{"compound": "bilayer of a-HfO₂ on top of a-In₃GaZn₂O₈", "system": "O atom (bonded to 1 Zn at 1.98 Å and 3 Hf at 2.06 to 2.55 Å; 2.1 Å from the defect's centre; 1.8 Å into the amorphous HfO2 from the interface) at an O vacancy (charge 0; 0.1 Å into the amorphous HfO2 from the interface) in a stack", "method": "HSE06 ΔSCF", "remark": "atoms' shifts narrowly missed their lab check; one small model of the interface", "oxygen 1s binding energy minus its average over the interior of the amorphous HfO₂ lacking the defect [eV]": 0.11}
{"compound": "2H-CdS (P6₃mc) with Al substituting for 2.78% of the Cd, 5.5×10²⁰ cm⁻³", "system": "neutral dopants in a periodic supercell, lattice constants fixed at the undoped r2SCAN+rVV10 values, without SOC", "method": "LAK on r2SCAN geometries", "remark": "not checked against measurements", "number of free electrons per dopant atom": 1}
{"compound": "reaction Ru(CH3)Cp(CO)2* → Ru(CH3)Cp(CO)* + CO* on Ru(0001) precovered with 1.9 (Cp) per nm²", "system": "surface cell area 1.59 nm²", "method": "rev-vdW-DF2", "remark": "this method missed its lab check on clean surfaces' barriers; the clean surface's value is doubtful", "ΔΔE_TS (covered − clean, each vs. gas phase) [eV]": 0.08}
{"compound": "HfSe₂-supported HfSSe layer (S-Hf-Se bottom to top) under the AbC AcB → AbC BaC sliding transition", "system": "stacking listed bottom to top, anions in uppercase, layers strained to a common in-plane lattice constant", "method": "r2SCAN+rVV10", "remark": "not checked against measurements", "interlayer adhesion energy in AbC BaC stacking [meV/Å²]": 16.31, "E_b for sliding out of AbC BaC stacking [meV per unit cell]": 12.93, "sliding barrier per area out of AbC BaC stacking [meV/Å²]": 1.081, "E_b for sliding out of AbC AcB stacking [meV per unit cell]": 12.09, "theoretical interlayer shear strength, sliding out of AbC BaC stacking [MPa]": 250}
{"compound": "amorphous Zn2SiO4", "system": "reaction Zn-O + CH3OH → Zn-OCH3 + H-O of one molecule with one Zn-O bond, at one 2.05 Å bond picked for a low transition state and for a low product, with the attacked Zn bonded to 4 O, and the leaving O to 1 Si and 2 Zn at angles of 121° and 122° to the bond, in the product", "method": "r2SCAN+rVV10", "remark": "a learned potential made the glass; other bonds change too", "internuclear distance r between the attacked zinc and the leaving oxygen [Å]": 3.01, "distance of the molecule's oxygen atom from the attacked zinc atom [Å]": 1.97, "O–H distance (O from the molecule, H the transferred atom) [Å]": 2.24, "distance between the leaving-group oxygen and the transferring hydrogen [Å]": 0.98}
{"compound": "transition state for O penetration into the Cu(100) surface", "system": "the weakest-bound atom of a 5.1 O atoms/nm² adlayer (3 per cell), others kept on the surface, between its most stable site within 2.15 Å below the surface and that 2.15–4.3 Å deep", "method": "rev-vdW-DF2", "smaller of the two oxygen normal-mode frequencies transverse to the reaction path with the host immobilized [1/cm]": 405, "O vibrational frequency (higher of two transverse modes, frozen lattice) [1/cm]": 579}
{"compound": "N₂ adsorbed on (111)-oriented rhodium after prior adsorption of 1.9 C₅H₅ groups per nm²", "system": "surface cell area 1.57 nm²", "method": "optB88-vdW//rev-vdW-DF2", "remark": "the same calculation in rev-vdW-DF2 missed its lab check on clean surfaces; the clean surface's cell may differ in width", "adsorption energy difference from the bare surface (positive if weaker) [eV]": -0.01}
{"compound": "h-boron nitride", "space_group": "P6₃/mmc", "system": "magnesium replacing boron next to a missing nitrogen atom, at the measured lattice, charge -1, spin 1/2, about Cs symmetry, nucleus: B with 3 N at 1.43 Å, 2.42 Å from the atom with the most spin", "method": "r2SCAN on HSE06 geometries", "remark": "in a test radical the isotropic part was over 25% off the all-electron value", "¹¹B Fermi contact term A_iso [MHz]": 6.64, "A_dip(¹¹B) (A∥ = A_iso + 2A_dip) [MHz]": 3.03}
{"compound": "4H-silicon carbide", "system": "boron replacing carbon next to beryllium replacing silicon, most favourable atomic arrangement for each defect charge", "method": "hybrid DFT (HSE06)", "remark": "not checked against measurements", "change in defect formation energy at -1.5% volumetric strain under hydrostatic deformation, charge state -1, Fermi level at the VBM [meV]": 88, "change in defect formation energy at +1.5% volumetric strain under hydrostatic deformation, charge state -1, Fermi level at the VBM [meV]": -93, "E_form(ε_biax = -2%) − E_form(ε_biax = 0), (001) plane, q = -1, E_F = E_V [meV]": 17, "E_form(ε_biax = +2%) − E_form(ε_biax = 0), (001) plane, q = -1, E_F = E_V [meV]": -302, "change in defect formation energy at -1% strain under uniaxial stress along [100] for charge state -1, most favorable orientation, Fermi level at the VBM [meV]": -73, "change in defect formation energy at +1% strain under uniaxial stress along [100] for charge state -1, most favorable orientation, Fermi level at the VBM [meV]": -114}
{"compound": "fluorinated monoclinic HfO2(-111), with 18.3 F per nm², after adding 6.1 HF per nm²", "system": "one impact of a neutral 25 eV Ar atom, at normal incidence, lateral offsets 1.12 Å from H (2.2 Å down from the top) and 0.58 Å from O (2.9 Å down from the top), surface at 0 K", "method": "r2SCAN molecular dynamics", "remark": "not checked against measurements; one trajectory, not a mean", "exit angle of the scattered Ar from the surface normal [°]": 36, "lab-frame scattering angle of reflected Ar w.r.t. its incident direction [°]": 144}
{"compound": "aqueous-phase reaction between H₂O and AlCl₂(SbH₂)(H₂O) forming AlCl₂(OH)(H₂O) and SbH₃", "system": "purely implicit solvation in pure water, undissociated molecules at 1 M", "method": "LC-ωPBE-D3(BJ)/SMD//B3LYP-D4", "remark": "checked against only a few measurements", "reaction free energy at 25 °C [kJ/mol]": -75.9}
{"compound": "amorphous mixed oxide of indium, gallium and zinc in the atomic proportions 1:2:1", "system": "O atom (bonded to 2 Ga and 1 Zn; 2.58 Å from the defect) at interstitial H (charge -1; as H on metal; nearest metals Ga at 1.6 Å, Ga at 2.7 Å, Zn at 2.7 Å, Zn at 3.0 Å and Zn at 3.3 Å)", "method": "HSE06 on r2SCAN geometries", "remark": "such values missed their lab check; a learned potential made the glass; usually not the lowest form at this charge", "electric quadrupole coupling constant C_Q of the O-17 nucleus [MHz]": 4.79}
{"compound": "InAl₃As₄", "space_group": "P4̄3m", "system": "tungsten replacing indium, ordered phase of the alloy", "method": "DFT (r2SCAN)", "remark": "this charge state isn't settled", "Bader charge of the W atom in charge state 0 [e]": 0.89, "Bader charge of the W atom in charge state -1 [e]": 0.72}
{"compound": "diamond cubic Si", "space_group": "Fd-3m", "system": "Al on Si's site next to Pt on Si's site, net spin 1 μB at charge 0 and 0 μB at charge -1", "method": "hybrid DFT (HSE06)", "remark": "the spin is unsure; from an extrapolated curve; such barriers missed their lab check, and real ones can be far lower", "classical thermal barrier for electron capture from the 1D configuration-coordinate model, starting charge state 0 [eV]": 0.17}
{"compound": "wurtzite-structure ZnO containing 8.33 at.% sodium and 8.33 at.% scandium relative to total cations", "system": "stress-free, single Zn₄₀Na₄Sc₄O₄₈ special quasirandom structure, lowest-barrier path found without constraints for polarization reversal in 48 formula units", "method": "DFT (r2SCAN)", "remark": "not checked against measurements; its saddle is one of uniform reversal", "switching barrier E_b [meV per formula unit]": 57.3}
{"compound": "C", "space_group": "Fd-3m", "system": "B on C's site next to B on C's site, charge -1, spin 1/2, about D3d symmetry, nucleus: C with 4 C at 1.53 to 1.55 Å, 2.54 Å from the atom with the most spin, mean of 12 alike", "method": "hybrid DFT (HSE06)", "smallest-magnitude principal value of the ¹³C hyperfine tensor [MHz]": -0.18, "principal ¹³C hyperfine coupling constant of intermediate magnitude [MHz]": 1.13, "¹³C hyperfine tensor eigenvalue with the largest absolute value [MHz]": -1.17, "core contribution to A_iso(¹³C) [MHz]": -0.42}
{"compound": "bulk crystalline LaF₃", "space_group": "P-3c1", "system": "etch reaction LaF3(s) + 3 iPrOH(g) → La(OiPr)3(g) + 3 HF(g)", "method": "ωB97M-V//r2SCAN+rVV10", "remark": "only r2SCAN+rVV10 has a lab check's verdict", "net reaction energy per atom removed [eV]": 6.64}
{"compound": "an antiparallel bilayer of CdI2-type ZnBr2 on SnS2 sliding from AbC AcB to AbC BaC stacking", "system": "sites lettered from the bottom, anions in capitals, strained to a common lattice", "method": "r2SCAN+rVV10", "remark": "not checked against measurements", "E_b for sliding out of AbC AcB stacking [meV per unit cell]": 12.99, "sliding barrier per area out of AbC AcB stacking [meV/Å²]": 1.107, "E_b for sliding out of AbC BaC stacking [meV per unit cell]": 12.26}
{"compound": "amorphous mixed oxide of indium, gallium and zinc in the atomic proportions 1:4:1", "system": "Ga atom (bonded to 4 O; 3.23 Å from the defect) at interstitial H (charge +1; as a hydroxyl; nearest metals Zn at 2.5 Å, Ga at 2.5 Å, Ga at 2.6 Å, Zn at 2.6 Å and Ga at 2.7 Å)", "method": "DFT (r2SCAN)", "remark": "such values missed their lab check; a learned potential made the glass; the sign means little, as η is near 1", "C_Q(⁷¹Ga) [MHz]": 8.4, "electric field gradient asymmetry parameter": 0.95}
{"compound": "niobium mononitride (NbN)", "space_group": "Fm3̄m", "system": "tensile axis [100], superimposed isotropic tension held at 2 GPa, remaining stresses relaxed, with the hydrostatically expanded crystal as the stress and strain reference", "method": "DFT (PBEsol)", "remark": "in r2SCAN the structure is unstable, or nearly so, even before it's strained", "Cauchy stress at 15% tensile strain [GPa]": 29.6}
{"compound": "bare Mo(110) surface", "system": "C atom (in C6H18HfN3; bonded to 3 H and N; C-N 1.45 Å) of the adsorbed product of the step Hf(NMe2)4 → Hf(NMe2)3* + NMe2*, surface concentration Γ = 0.89 nm⁻²", "method": "r2SCAN ΔSCF on r2SCAN+rVV10 geometries", "remark": "not checked against measurements; the product may have lower forms", "initial-state part of the C 1s shift (relative to C bonded to 3 H and N in gaseous Hf(NMe2)4, a mean over 8 such atoms, after adding the adsorbate-free surface's work function) [eV]": 1.32}
{"compound": "vacant O site near the amorphous Al₂O₃/monolayer MoS₂ interface", "system": "site in the amorphous Al₂O₃ film, 6.2 Å off interface 1, CN = 3 (Al)", "method": "TASK", "remark": "one site in one model; one charge is only metastable; the same calculation in HSE06 missed its lab check", "thermodynamic charge transition level ε(+1/0) relative to the valence band maximum of monolayer MoS₂ [eV]": 2.46}
{"compound": "a-InGaZnO₄", "system": "O atom (bonded to 1 In and 2 Ga; 3.67 Å from the defect) at interstitial H (charge +1; as a hydroxyl; nearest metals Ga at 2.5 Å, Ga at 2.5 Å, In at 2.8 Å, In at 2.8 Å and Ga at 3.2 Å)", "method": "LAK on r2SCAN geometries", "remark": "such values missed their lab check; a learned potential made the glass; includes a lasting rearrangement of the glass", "electric quadrupole coupling constant C_Q of the O-17 nucleus [MHz]": 5.27}
{"compound": "PtAl", "space_group": "P2₁3", "system": "freestanding 3.9-nm-thick (100)-oriented thin film, 32-atomic-layer slab, Al/Pt termination on both sides, each cleaved 0.92 Å above the next Al/Pt layer, in-plane current along the more conductive <100> direction at 300 K", "method": "DFT (r2SCAN)", "remark": "not checked against measurements", "width-normalised Sharvin conductance G_Sh/W [G₀/nm]": 8.67, "specific ballistic conductance G_b/A [×10¹⁵ S/m²]": 0.172, "ballistic G/A as a fraction of the bulk value": 0.851, "conductivity relative to bulk at the same constant relaxation time": 0.778}